Formula  Space group  System  Theory  Remark  Result
L12 TiIr3  Pm-3m  at 8 gigapascals  AM05  -  electronic density of states near the Fermi level (within about 0.2 eV) 0.667 states/eV per atom; mean Fermi velocity ⟨vF⟩ 4.943 10⁵ m/s
monoclinic Sc2TaC2  C2/c  (001) biaxial strain, ε = -1%  HISS+SOC  -  electronic density of states near the Fermi level (within about 0.2 eV) 0.240 states/eV per atom; elastic strain energy 3.393 meV/atom; mean in-plane stress σ∥ (positive = tensile) -3.861 GPa
Lu4SbSe3  I4/mmm  -  DFT-r2SCAN  -  electronic density of states near the Fermi level (within about 0.2 eV) 0.423 states/eV per atom; GH 39.95 GPa; VRH Young's modulus 103.4 GPa; C11 204.0 GPa; C12 23.06 GPa; C13 23.20 GPa
monoclinic Ag2Te2S  C2/m  under uniaxial strain of +3% in the [010] direction, other dimensions fixed  DFT-r2SCAN  -  electronic density of states near the Fermi level (within about 0.2 eV) 0.459 states/eV per atom; elastic strain energy 4.409 meV/atom; uniaxial stress σ (positive in tension) 1.708 GPa
rhombohedral Cs3In3As2  R-3m  -  DFT (LDA)  -  electronic density of states near the Fermi level (within about 0.2 eV) 1.175 states/eV per atom
tetragonal Cu3AsS4  I-42m  -  DFT (LDA)  -  electronic density of states near the Fermi level (within about 0.2 eV) 0.123 states/eV per atom
MnPdPtNi  Pmmm  on the lattice of MnCoPtNi  AM05  -  electronic density of states near the Fermi level (within about 0.2 eV) 0.969 states/eV per atom; spin polarization around the Fermi energy 22.35 %; max. atomic spin moment ms 3.180 μB
rhombohedral Pb2IrBiO6  R-3  -  DFT-r2SCAN  -  electronic density of states near the Fermi level (within about 0.2 eV) 0.515 states/eV per atom; GH 44.98 GPa; VRH Young's modulus 119.8 GPa; Poisson's ratio (Hill) 0.332; polycrystalline longitudinal sound velocity 4.133 km s⁻¹; transverse elastic wave velocity in the polycrystal 2.074 km s⁻¹
tetragonal Ta2V  I4/mmm  -  DFT-HSE06  -  electronic density of states near the Fermi level (within about 0.2 eV) 1.198 states/eV per atom; mean Fermi velocity ⟨vF⟩ 4.758 10⁵ m/s; GH 47.99 GPa; VRH Young's modulus 133.4 GPa; C11 302.4 GPa; C12 135.3 GPa
cubic Hf6TlGaN  F-43m  -  MVS  -  electronic density of states near the Fermi level (within about 0.2 eV) 0.790 states/eV per atom
rhombohedral RuIr2AgCu4  R-3m  constrained to the RuNi2AgCu4 lattice  DFT-PBEsol  -  electronic density of states near the Fermi level (within about 0.2 eV) 1.089 states/eV per atom
tetragonal InBi (indium monobismuthide)  P4/nmm  (110) biaxial strain, ε = +0.8%  DFT-r2SCAN  doubtful: the k-mesh, or the interpolation on it, may be too coarse  electronic density of states near the Fermi level (within about 0.2 eV) 0.235 states/eV per atom; mean Fermi velocity ⟨vF⟩ 5.971 10⁵ m/s
Pu2O2Se  P-3m1  -  DFT-PBEsol  doubtful  electronic density of states near the Fermi level (within about 0.2 eV) 1.833 states/eV per atom; spin polarization around the Fermi energy 99.98 %
rhombohedral LaLuAsBi  R3m  (0001) biaxial strain, ε = +3%  DFT-r2SCAN  -  electronic density of states near the Fermi level (within about 0.2 eV) 0.101 states/eV per atom; elastic strain energy 16.12 meV/atom; mean in-plane stress σ∥ (positive = tensile) 2.934 GPa
trigonal Hf2Zr3N4  P-3m1  -  DFT-PBEsol  doubtful: the average over energy may be far from the value at the Fermi level itself, and can even change the other way  electronic density of states near the Fermi level (within about 0.2 eV) 0.477 states/eV per atom
TaAu  Cmme  -  WC  -  electronic density of states near the Fermi level (within about 0.2 eV) 0.704 states/eV per atom; mean Fermi velocity ⟨vF⟩ 4.826 10⁵ m/s